Simulation summary

| Formula | Symmetry | System | Functional | Remark | Result |
|---|---|---|---|---|---|
| AuCd₅ | P6̄2m | on the lattice of AuAg5 | r²SCAN | - | average DOS within approximately ±0.2 eV of the Fermi level 0.234 states/eV per atom; direction-averaged ω_p 7.564 eV; intraband plasma energy for polarisation parallel to the basal plane 6.907 eV; ħω_p,c 8.730 eV; orientationally averaged ρλ figure of merit 11.91 10⁻¹⁶ Ω m²; ab-plane ρ × λ 14.11 10⁻¹⁶ Ω m² |
| GeHf₂Nb₂Si | P4mm | - | LDA | - | average DOS within approximately ±0.2 eV of the Fermi level 0.646 states/eV per atom |
| Mg3ZrIr4 | Im-3m | - | optB88-vdW | - | average DOS within approximately ±0.2 eV of the Fermi level 0.313 states/eV per atom |
| CuIn₅ | P3̄m1 | - | r2SCAN+SOC | - | average DOS within approximately ±0.2 eV of the Fermi level 0.415 states/eV per atom |
| TaW3 | Immm | -1% biaxial strain in the (001) plane | r²SCAN | - | average DOS within approximately ±0.2 eV of the Fermi level 0.354 states/eV per atom; mean magnitude of the group velocity on the Fermi surface 7.977 10⁵ m/s; E_strained − E_unstrained 5.170 meV per atom; average in-plane normal stress (+ tensile, − compressive) -5.088 GPa |
| Ba₂GeHg | Fm3̄m | on the lattice of Sr2HgGe | PBEsol | - | average DOS within approximately ±0.2 eV of the Fermi level 0.140 states/eV per atom |
| CuRh₂Zr | P4/mmm | - | HSE06 | - | average DOS within approximately ±0.2 eV of the Fermi level 0.432 states/eV per atom; mean magnitude of the group velocity on the Fermi surface 5.300 10⁵ m/s; polycrystalline shear modulus in the Voigt-Reuss-Hill approximation 88.78 GPa; Hill Young's modulus E_H 231.6 GPa; stiffness matrix element C11 283.5 GPa; stiffness matrix element C12 135.7 GPa |
| InNY₂Zr | P4/mmm | - | PBEsol | - | average DOS within approximately ±0.2 eV of the Fermi level 0.580 states/eV per atom; polycrystalline shear modulus in the Voigt-Reuss-Hill approximation 71.19 GPa; Hill Young's modulus E_H 175.5 GPa; stiffness matrix element C11 203.9 GPa; stiffness matrix element C12 38.70 GPa; stiffness matrix element C13 66.79 GPa |
| L12 titanium trialuminide | - | +1.5% shear strain between [110] and [001] | TM | - | average DOS within approximately ±0.2 eV of the Fermi level 0.579 states/eV per atom; mean magnitude of the group velocity on the Fermi surface 5.203 10⁵ m/s; E_strained − E_unstrained 1.059 meV per atom; shearing stress 1.456 GPa |
| Mo₂PtTi₃ | P4/mmm | at 4 GPa | PBEsol | - | average DOS within approximately ±0.2 eV of the Fermi level 0.966 states/eV per atom |
| Al₂As₂In₃N₃ | R3m | - | r²SCAN | doubtful | average DOS within approximately ±0.2 eV of the Fermi level 0.081 states/eV per atom |
| HfSeH2 | Pmn21 | +1% uniaxial strain along [100] | LDA | - | average DOS within approximately ±0.2 eV of the Fermi level 0.008 states/eV per atom |
| Ag₂CuMg | I4/mmm | -2.4% biaxial strain in the (110) plane | HSE12s | - | average DOS within approximately ±0.2 eV of the Fermi level 0.243 states/eV per atom; mean magnitude of the group velocity on the Fermi surface 14.96 10⁵ m/s; E_strained − E_unstrained 8.369 meV per atom; average in-plane normal stress (+ tensile, − compressive) -3.255 GPa |
| C15 ZrCo2 | Fd-3m | +0.8% uniaxial strain along [001] | MS2 | - | average DOS within approximately ±0.2 eV of the Fermi level 1.250 states/eV per atom; E_strained − E_unstrained 0.564 meV per atom; longitudinal stress in uniaxial tension (+) or compression (−) 1.739 GPa |
| CuIn₂Zr | P4/mmm | on the lattice of ZrAgIn2 | WC | - | average DOS within approximately ±0.2 eV of the Fermi level 0.401 states/eV per atom; mean magnitude of the group velocity on the Fermi surface 5.540 10⁵ m/s |
| eta-AuSn₄ | Ccce | - | LDA | - | average DOS within approximately ±0.2 eV of the Fermi level 0.449 states/eV per atom |